DFT results

- α-cristobalite SiO$_2$(001) surface, 7.0 Å thick: HSE06@PBE electron affinity 4.0 eV [experimental value: SiO2 (phase not stated): electron affinity 0.9 eV]
- InAlN$_2$(010) surface (Pmc2$_1$, No. 26), 17.4 Å thick: DFT (PBE) electron affinity 4.2 eV
- 3C-SiC(110) surface (F$\bar{4}$3m, No. 216), slab thickness 13.9 Å, H-passivated: rSCAN electron affinity 3.3 eV
- Ga$_2$SeS (R3m, No. 160), nanosheet, 4-layer slab: PBE+rVV10L (remark: doubtful) electron affinity 4.7 eV
- Ga$_2$AlP$_2$As(11$\bar{2}$0) surface (P3m1, No. 156), 3.9 Å thick: HSE06@PBE electron affinity 3.5 eV
- Si$_2$N$_2$O, thin film exposing the (110) face, thickness of about 14 Å, with substitution of the outermost N by Sb: HSE06@PBE electron affinity 4.1 eV
- SnTe (R$\bar{3}$m, No. 166), nanosheet, 2-layer slab: HSEsol (remark: doubtful: the step to a band edge, which was taken from another method's bands, may not hold here) electron affinity 4.1 eV [experimental value: SnTe (cubic, Fm-3m): electron affinity 4.5 eV (298 K)]
- Al3BN4, sheet: HSE06@PBE electron affinity 2.1 eV
- HCdOCl(11$\bar{2}$0) surface (P6$_3$mc, No. 186), 9.1 Å thick: DFT (PBEsol) electron affinity 4.1 eV
- t-HfO$_2$(100) surface, 7.1 Å thick: revPBE electron affinity 1.7 eV [experimental value: HfO2 (phase not stated): electron affinity 2.5 eV]
- alpha-Sn(110) surface, slab thickness 4.7 Å, H-passivated: rVV10 electron affinity 3.9 eV
- GeSb$_2$Se$_2$Te$_2$ (R3m, No. 160), nanosheet, 1 ML: r2SCAN+rVV10 (remark: doubtful) electron affinity 4.0 eV
- WMoTe4, sheet: vdW-DF-cx electron affinity 3.8 eV
- Sb$_2$SeTe$_2$ (R3m, No. 160), nanosheet, 1 ML: DFT-LDA (remark: doubtful) electron affinity 4.9 eV
- β-GaS (P6$_3$/mmc, No. 194), nanosheet, 2-layer slab: PBE0@PBE electron affinity 3.3 eV
- BiSb$_3$Se$_2$Te$_4$, nanosheet: DFT-LDA electron affinity 4.4 eV
- cubic K$_2$SiF$_6$(110) surface (Fm$\bar{3}$m, No. 225), 11.4 Å thick: r2SCAN meta-GGA electron affinity 0.8 eV
- α-cristobalite GeO$_2$(001) surface (P4$_1$2$_1$2, No. 92), 10.8 Å thick: DFT (PBEsol) electron affinity 5.9 eV
- epsilon-GaTe, nanosheet, 3-layer slab: PBE+rVV10L electron affinity 4.1 eV
- rock salt PbSe(001) surface, 18.5 Å thick: r2SCAN meta-GGA electron affinity 3.4 eV [experimental value: PbSe (Fm-3m): electron affinity 4.2 eV]
- MgHgZnTe$_3$(11$\bar{2}$0) surface (P3m1, No. 156), 4.5 Å thick: DFT (PBEsol) electron affinity 3.4 eV
- LaLuO$_3$, thin film exposing the (11$\bar{2}$0) face, about 8 Å thick, orientation given in the ordered crystal's axes, with yttrium in place of the outermost lanthanum: PBE0@PBE electron affinity 1.2 eV
- rutile TiO2 (P42/mnm), (100) surface, 9.2 Å film: r2SCAN+rVV10 electron affinity 5.3 eV [experimental value: TiO2 (rutile, P42/mnm): electron affinity 3.9 eV (approximate)]
- CaMoO4, (001) film, about 8 Å thick, with S for the outermost O: r2SCAN meta-GGA electron affinity 4.9 eV
- alpha-Ge(111) surface, slab thickness 6.7 Å, H-passivated: DFT (PBE) electron affinity 4.1 eV
- BiSbSTe$_2$ (R3m, No. 160), nanosheet, 1 ML: PBE+D3(BJ) (remark: doubtful) electron affinity 4.0 eV
- MgHgSe$_2$(11$\bar{2}$0) surface (P3m1, No. 156), 4.3 Å thick: WC electron affinity 3.7 eV
- B$_2$O$_3$ (R$\bar{3}$c, No. 167), nanosheet, 4-layer slab: rev-vdW-DF2 electron affinity 2.6 eV
- GeSiO$_4$(001) surface (C2, No. 5), 6.3 Å thick: DFT (PBEsol) electron affinity 5.1 eV
- GaAl$_2$As$_3$(010) surface (Imm2, No. 44), 18.1 Å thick: r2SCAN meta-GGA electron affinity 4.2 eV
- LiI, thin film exposing the (110) face, thickness of about 10 Å, with substitution of the outermost Li by Na: DFT-LDA electron affinity 2.2 eV
- Sr$_2$TiSnO$_6$(100) surface (I4/m, No. 87), 8.5 Å thick: r2SCAN meta-GGA electron affinity 3.5 eV